Task: estimate the RPBE//rev-vdW-DF2 result for the reaction SiF3CH3* → CH3* + SiF3* on Mo(110) (remark: the saddle is mainly another motion than the bond's breaking).
Answer: energy of the transition state relative to the gas-phase reactant 1.09 eV

Task: estimate the optB88-vdW//rev-vdW-DF2 result for amidinate ligand loss Al(Me-amd)Cl2* → AlCl2* + Me-amd* on mixed Al/Sc-terminated Al3Sc(111) (Me-amd: N,N'-dimethylacetamidinate) (remark: the same calculation in rev-vdW-DF2 missed its lab check).
Answer: energy of the transition state relative to the gas-phase reactant -1.21 eV

Task: estimate the optB88-vdW//rev-vdW-DF2 result for the reaction Rh(CH2CHCH2)3* → Rh(CH2CHCH2)2* + CH2CHCH2* on Rh(111) precovered with 12.7 H per nm² (1.57 nm² cell) (remark: the same calculation in rev-vdW-DF2 missed its lab check on clean surfaces' barriers; any barrier to entering the layer is left out; DFT didn't follow the whole path).
Answer: energy of the transition state relative to the gas-phase reactant -0.97 eV

Task: estimate the rev-vdW-DF2 result for the cleavage of one H atom from adsorbed CH$_{3}$NH$_{2}$ to form CH$_{2}$NH$_{2}$* and H* on the Sc/Si termination of ScSi(010) (axes chosen so that c < a < b) (remark: this method missed its lab check).
Answer: energy of the transition state relative to the gas-phase reactant 0.01 eV

Task: estimate the optB88-vdW//rev-vdW-DF2 result for the reaction Ti(N(CH3)2)4* → Ti(CH3NCH2)(N(CH3)2)3* + H* on Si-terminated C54-TiSi2(111) precovered with 17.6 Ti per nm² (slab area 1.82 × 10⁻¹⁴ cm² per cell) (remark: the same calculation in rev-vdW-DF2 missed its lab check on clean surfaces' barriers; the barrier may be too high, as the path starts above the reactants' lowest state; the program warned about an electronic state).
Answer: energy of the transition state relative to the gas-phase reactant -2.82 eV

Task: estimate the RPBE//rev-vdW-DF2 result for the reaction SiCl3I* → SiCl3* + I* on Si-terminated PtSi(011) (axes b < a < c).
Answer: energy of the transition state relative to the gas-phase reactant 0.76 eV

Task: estimate the r2SCAN+rVV10//rev-vdW-DF2 result for breakdown of Zn(C$_{2}$H$_{5}$)Cl already adsorbed on ruthenium (0001) into ZnCl* and C$_{2}$H$_{5}$* (remark: the same calculation in rev-vdW-DF2 missed its lab check; only an estimate, as no saddle converged; a reactant or product has no intact minimum).
Answer: energy of the transition state relative to the gas-phase reactant -0.37 eV

Task: estimate the r2SCAN+rVV10//rev-vdW-DF2 result for the reaction Ir(EtCp)(chd)* → Ir(cyclo[C(CHCH3)CHCHCHCH])(chd)* + H* on Ir(111) precovered with 5.0 O per nm² (1.61 nm² cell, chd: 1,3-cyclohexadiene) (remark: the same calculation in rev-vdW-DF2 missed its lab check on clean surfaces' barriers; any barrier to entering the layer is left out).
Answer: energy of the transition state relative to the gas-phase reactant -1.13 eV

Q: What does r2SCAN+rVV10//rev-vdW-DF2 give for the reaction AlH2(Cp)* → AlH(Cp)* + H* on Al/Ir-terminated IrAl(110) (remark: the same calculation in rev-vdW-DF2 missed its lab check; the saddle has no imaginary mode on a rigid slab)?
A: The energy of the transition state relative to the gas-phase reactant is -4.46 eV.

Q: What does RPBE//rev-vdW-DF2 give for the reaction SiH3I* → SiH3* + I* on Si-terminated IrSi(011) (axes b < a < c) (remark: the saddle has no imaginary mode on a rigid slab; it probably has a faster way to split; the saddle is mainly another motion than the bond's breaking)?
A: The energy of the transition state relative to the gas-phase reactant is 0.24 eV.

Task: estimate the RPBE//rev-vdW-DF2 result for the reaction Al(C2H5)3* → Al(C2H5)2* + C2H5* on Al-terminated θ-CuAl2(001) precovered with 2.2 dmap per nm² (1.83 nm² cell, dmap: 1-dimethylamino-2-propoxide) (remark: the layer rearranges into a higher form than its reference, and a lower one may exist).
Answer: energy of the transition state relative to the gas-phase reactant 1.24 eV

Q: What does RPBE//rev-vdW-DF2 give for the reaction SiCl3OCH3* → SiCl2OCH3* + Cl* on Si-terminated TaSi2(10-12)?
A: The energy of the transition state relative to the gas-phase reactant is 1.03 eV.

Task: estimate the RPBE//rev-vdW-DF2 result for the fragmentation of surface-bound SiI$_{3}$N(C(CH$_{3}$)(NCH(CH$_{3}$)$_{2}$))(CH(CH$_{3}$)$_{2}$) into the adsorbates N,N'-diisopropylacetamidinate and SiI$_{3}$ on the cobalt/silicon-terminated (100) face of CoSi (iPr-amd: N,N'-diisopropylacetamidinate) (remark: only an estimate, as no saddle converged).
Answer: energy of the transition state relative to the gas-phase reactant 1.48 eV

Task: estimate the r2SCAN+rVV10//rev-vdW-DF2 result for the surface reaction SiH$_{3}$Cl_ad → SiH$_{3}$_ad + Cl_ad on Si-terminated MoSi$_{2}$(112) (tetragonal phase) in the presence of 12.1 coadsorbed O per nm² (slab area 1.24 × 10⁻¹⁴ cm² per cell) (remark: the same calculation in rev-vdW-DF2 missed its lab check on clean surfaces' barriers; the layer has a lower arrangement that the search missed; the surface itself rearranges; may include a further rebuilding of the surface).
Answer: energy of the transition state relative to the gas-phase reactant 0.76 eV

Task: estimate the RPBE//rev-vdW-DF2 result for the reaction AlFI2* → AlFI* + I* on Al/Rh-terminated RhAl(110).
Answer: energy of the transition state relative to the gas-phase reactant -1.72 eV

Task: estimate the optB88-vdW//rev-vdW-DF2 result for the reaction Zn(Me-amd)(C2H5)* → Zn(Me-amd)* + C2H5* on Cu(111) (Me-amd: N,N'-dimethylacetamidinate) (remark: the same calculation in rev-vdW-DF2 missed its lab check; only an estimate, as no saddle converged; a reactant or product has no intact minimum).
Answer: energy of the transition state relative to the gas-phase reactant -1.10 eV